DFT results

With DFT (r2SCAN), we obtain for rhombohedral BaCeO₃ (space group R3̄c) an electrons per atom (filled shells, Ba 5p) of 5.9, a band centre from the valence band top (filled shells, Ba 5p) of -10.81 eV, an electrons per atom (filled shells, Ce 5d) of 1.5, a band centre from the valence band top (filled shells, Ce 5d) of -2.22 eV, an electrons per atom (filled shells, Ce 4f) of 0.9 and a band centre from the valence band top (filled shells, Ce 4f) of -0.93 eV.
Calculations on Na₅InCl₆ (space group C2/m) with r2SCAN+rVV10 yield an electrons per atom (filled shells, In 5s) of 1.9, a band centre from the valence band top (filled shells, In 5s) of -2.06 eV, an electrons per atom (filled shells, In 5p) of 0.9, an electrons per atom (filled shells, Cl 3p) of 5.7 and a band centre from the valence band top (filled shells, Cl 3p) of -2.94 eV.
With DFT (r2SCAN), we obtain for Sc₃Ga₂Al (space group Cmmm) an electrons per atom (filled shells, Sc 3d) of 2.0, a band centre from the Fermi level (filled shells, Sc 3d) of -2.00 eV, an electrons per atom (filled shells, Ga 4s) of 1.2, a band centre from the Fermi level (filled shells, Ga 4s) of -6.87 eV, an electrons per atom (filled shells, Ga 4p) of 2.4 and a band centre from the Fermi level (filled shells, Ga 4p) of -2.78 eV.
Calculations on Cs₂MnPo₂ (space group Ibam) with r2SCAN+rVV10 yield an electrons per atom (filled shells, Cs 5p) of 6.0, a band centre from the valence band top (filled shells, Cs 5p) of -8.74 eV, an electrons per atom (filled shells, Mn 3d) of 5.4, a band centre from the valence band top (filled shells, Mn 3d) of -2.75 eV, an electrons per atom (filled shells, Po 6p) of 5.1 and a band centre from the valence band top (filled shells, Po 6p) of -1.20 eV.
With DFT (r2SCAN), we obtain for Mg₁₇InAl₁₁ (space group Cm) an electrons per atom (filled shells, In 5s) of 1.4, a band centre from the Fermi level (filled shells, In 5s) of -6.08 eV, an electrons per atom (filled shells, In 5p) of 3.2, a band centre from the Fermi level (filled shells, In 5p) of -3.26 eV, an electrons per atom (filled shells, Al 3p) of 3.0 and a band centre from the Fermi level (filled shells, Al 3p) of -3.22 eV.
Calculations on AgVO₃·H₂O (space group Pnma) with r2SCAN+rVV10 yield an electrons per atom (filled shells, H 1s) of 0.3 and a band centre from the valence band top (filled shells, H 1s) of -7.23 eV.
With DFT (r2SCAN), we obtain for LaPd9Cu3 (space group C2/m) an electrons per atom (filled shells, La 5d) of 1.9, a band centre from the Fermi level (filled shells, La 5d) of -2.82 eV, an electrons per atom (filled shells, La 4f) of 0.2, a band centre from the Fermi level (filled shells, La 4f) of -1.95 eV, an electrons per atom (filled shells, Pd 4d) of 9.4 and a band centre from the Fermi level (filled shells, Pd 4d) of -2.40 eV.
With DFT (r2SCAN), we obtain for Pd₃Cu₂Sn (space group Cmmm) an electrons per atom (filled shells, Sn 5p) of 2.7 and a band centre from the Fermi level (filled shells, Sn 5p) of -4.45 eV.
With r2SCAN+rVV10, we obtain for La₃RuSb (space group Pnma) an electrons per atom (filled shells, Sb 5s) of 1.5, a band centre from the Fermi level (filled shells, Sb 5s) of -9.30 eV, an electrons per atom (filled shells, Sb 5p) of 3.7 and a band centre from the Fermi level (filled shells, Sb 5p) of -2.55 eV.
Calculations on Y₃RhPt₂In₂Sn (space group Amm2) with DFT (r2SCAN) yield an electrons per atom (filled shells, Sn 5p) of 2.8 and a band centre from the Fermi level (filled shells, Sn 5p) of -2.97 eV.
Calculations on C₂₂H₂₆N₄O₂S₂ (space group P1̄) with r2SCAN+rVV10 yield an electrons per atom (filled shells, C 2p) of 2.8, a band centre from the valence band top (filled shells, C 2p) of -5.02 eV, an electrons per atom (filled shells, H 1s) of 0.7, a band centre from the valence band top (filled shells, H 1s) of -5.69 eV, an electrons per atom (filled shells, O 2p) of 4.6 and a band centre from the valence band top (filled shells, O 2p) of -3.84 eV.
With DFT (r2SCAN), we obtain for YPaS₃ (space group Pnma) an electrons per atom (filled shells, Y 4d) of 1.8, an electrons per atom (filled shells, Pa 6d) of 2.5, an electrons per atom (filled shells, Pa 5f) of 1.9, a band centre from the Fermi level (filled shells, Pa 5f) of -1.22 eV, an electrons per atom (filled shells, S 3p) of 4.5 and a band centre from the Fermi level (filled shells, S 3p) of -4.28 eV.